Calculations on the Pd-Ag-Zn compound Pd₄Ag₃Zn (space group I4/mmm) with r2SCAN meta-GGA yield a stiffness coefficient c11 of 221 GPa, a stiffness coefficient c12 of 67.7 GPa, a stiffness coefficient c13 of 134 GPa, a stiffness coefficient c33 of 154 GPa, a stiffness coefficient c44 of 76.8 GPa and a stiffness coefficient c66 of 13.3 GPa.
With r2SCAN meta-GGA, we obtain for PdCaGeO₅ (space group C2/c) a Bader partial charge averaged over Ca sites of 1.64 e, a Bader partial charge averaged over Pd sites of 1.57 e, a Bader partial charge averaged over Ge sites of 2.42 e and a Bader partial charge averaged over O sites of -1.13 e.
With r2SCAN meta-GGA, we obtain for titanium niobium aluminum boride (Ti₂NbAlB₈) (space group P6/mmm) a ρλ along the worst axis of 26.6 ×10⁻¹⁶ Ω m².
Calculations on La2RhCuAu (space group P21/m) with r2SCAN meta-GGA yield a G-modulus of 13.8 GPa, an elastic modulus of 38.8 GPa, a ν of 0.40, a crystallographic density Dx of 9.18 g/cc, a bulk modulus under hydrostatic loading of 66.1 GPa and an A^U of 3.1.
Calculations on C₁₃H₁₂N₂O₃ (space group P-1) with r²SCAN+rVV10 shifted to the HSE06 gap yield a RI (long-wavelength limit) of 1.77, an ion-clamped dielectric constant of 3.14, an index of refraction at 589 nm of 1.82, a double refraction at long wavelengths of 0.237, an optical birefringence at 589 nm of 0.266 and a νd of 25.
With r2SCAN meta-GGA, we obtain for the V-Ni-Al compound VNi₆Al₃ (space group P2₁/m) a Bader partial charge averaged over V sites of 1.04 e, a Bader partial charge averaged over Ni sites of -1.13 e and a Bader partial charge averaged over Al sites of 1.92 e.
With r2SCAN meta-GGA, we obtain for the Ti-Nb-Cr compound TiNb₃Cr₈ (space group P3m1) a magnetization M of 0.01 μB per atom.
With r2SCAN meta-GGA, we obtain for HfMo3Fe8 (space group P3m1) an occupation n_5d per Hf atom of 3.2, an occupied Hf 5d band centre relative to EF of -2.34 eV, an occupation n_4d per Mo atom of 5.4, an occupied Mo 4d band centre relative to EF of -2.15 eV, an occupation n_3d per Fe atom of 6.7 and an occupied Fe 3d band centre relative to EF of -2.62 eV.
With r²SCAN+U, we obtain for Cs4Ni3O6 (space group P-1) a ΔE_hull of 0.0 meV per atom and a crystallographic density Dx of 5.10 g/cc.
With r2SCAN meta-GGA, we obtain for Ca3Cu7Al2 (space group R-3m) an electric field gradient (EFG) Vzz at aluminum nuclei of -1.47 ×10²¹ V/m², an electric field gradient asymmetry η at the aluminum nucleus of 0.00, a magnitude of CQ(Al) of 5.21 MHz and a max. NQR freq. (Al) of 1.56 MHz.
Calculations on RaSrTe2 (space group R-3m) with r²SCAN+rVV10 yield a mean atomic volume of 41.8 Å³ per atom.
Calculations on Ba9Sb3N2 (space group P-3m1) with r²SCAN+rVV10 yield a partial DOS of Ba 5d states at EF per eV and Ba atom of 0.68, a partial DOS of Sb 5s states at EF per eV and Sb atom of 0.007, a partial DOS of Sb 5p states at EF per eV and Sb atom of 0.073 and a partial DOS of N 2p states at EF per eV and N atom of 0.014.
Calculations on the La-Ag-Au compound LaAgAu (space group Pmma) with r2SCAN meta-GGA yield a real part of the dielectric function at 633 nm of -7.4 and an optical dielectric constant (imaginary part, 633 nm) of 8.2.
With r²SCAN+rVV10 shifted to the HSE06 gap, we obtain for Cs2SnI5Br (space group I4mm) a refractive index at 589 nm (E ⊥ c) of 2.24 and a refractive index nc at 589 nm of 2.15.
Calculations on tungsten antimonide (W₅Sb₄) (space group I4/m) with r2SCAN meta-GGA yield a ħω_p of 3.09 eV, an RMS Fermi velocity of 3.75 ×10⁵ m/s, a resistivity–mean free path product (ρλ) of 20.3 ×10⁻¹⁶ Ω m², a lowest Drude plasma frequency of 2.69 eV, an ωp,max of 3.77 eV and a product of resistivity and electron mean free path along the most favourable axis of 13.5 ×10⁻¹⁶ Ω m².
With r2SCAN meta-GGA, we obtain for titanium tantalum silicide (TiTa₂Si₂) (space group P4/mbm) a dNN(Si–Si) of 2.39 Å, a NN Ta–Si separation of 2.57 Å and a NN Ti–Si separation of 2.61 Å.
With r2SCAN meta-GGA, we obtain for the Ba-Ni-Ga compound Ba₂Ni₅Ga₄ (space group Fmmm) an electric field gradient (EFG) Vzz at barium nuclei of -11.4 ×10²¹ V/m², an electric field gradient asymmetry η at the barium nucleus of 0.98, a magnitude of CQ(Ba) of 65.2 MHz, a max. NQR freq. (Ba) of 37.4 MHz, an electric field gradient (EFG) Vzz at gallium nuclei of -6.97 ×10²¹ V/m² and an electric field gradient asymmetry η at the gallium nucleus of 0.33.
Calculations on C₁₂H₉BrO (space group Cc) with r²SCAN+rVV10 yield an occupation n_4p per Br atom of 5.0 and a centre of gravity of the occupied Br 4p states with respect to the top of the valence band of -2.44 eV.
With r2SCAN meta-GGA, we obtain for Hf2IrCu (space group Fm-3m) a λ_dip (reflectance) of 420 nm and a R at the reflectance dip of 28 %.
Calculations on the Mg-Hf compound MgHf₈ (space group I4/mmm) with r2SCAN meta-GGA yield an electric field gradient (EFG) Vzz at magnesium nuclei of -0.33 ×10²¹ V/m², an electric field gradient asymmetry η at the magnesium nucleus of 0.00, a magnitude of CQ(Mg) of 1.58 MHz and a max. NQR freq. (Mg) of 0.475 MHz.
Calculations on Sc2HfZr4Ti (space group P4/mmm) with r2SCAN meta-GGA yield a total DOS at the Fermi energy calculated with SOC of 1.33 per eV per atom and a spin-orbit-corrected cohesive energy E_coh of 5.04 eV atom⁻¹.
With r2SCAN meta-GGA, we obtain for PdGeF₆ (space group R-3) a stiffness coefficient c15 of -15.9 GPa.
Calculations on Cu5AgZn2 (space group Amm2) with r2SCAN meta-GGA yield a color coordinate L* of 91, an a* coordinate in CIELAB color space of 0.00, a CIELAB yellow-blue coordinate b* of 13 and a C* of 13.
Calculations on the Sr-Nb-Ir compound SrNbIr (space group P4/nmm) with r2SCAN meta-GGA yield an E_f of -0.40 eV atom⁻¹.